zincblende SiC, Co incorporated on the C sublattice (Co_C), q = +1, off-site relaxation to a geometry resembling Co_i + neighboring vacancy, w/o free-carrier scattering | r2SCAN + T-matrix and Boltzmann transport (remark: this method missed its lab check on dopants that give free carriers; the defect's scattering is probably a little low; may not be converged in the phonon mesh) | defect density required to reduce the lattice thermal conductivity by 10% at 300 K: 2.5e+18 per cm³ | defect density required to reduce the lattice thermal conductivity by 50% at 300 K: 3.7e+19 per cm³